Simulation summary

* CeCu2O4Sr [C2/m, no. 12], temperature: 300, grain: 50: Boltzmann equation in the hybrid HSE06 average lattice thermal conductivity at 300 K from the Boltzmann transport equation (HSE06) 11.69 W m-1 K-1, lattice thermal conductivity along the least conductive direction at 300 K (BTE, HSE06) 8.50 W m-1 K-1, lattice thermal conductivity anisotropy ratio κ_max/κ_min at 300 K (BTE, HSE06) 1.93, average fractional linewidth Γ/ω at T = 300 K from the HSE06 phonon BTE 2.27 %, off-diagonal share of the lattice thermal conductivity at 300 K in an HSE06 BTE calculation 1.48 %, isotropically averaged κph for 50 nm grains at 300 K at the HSE06 level 4.5 W m-1 K-1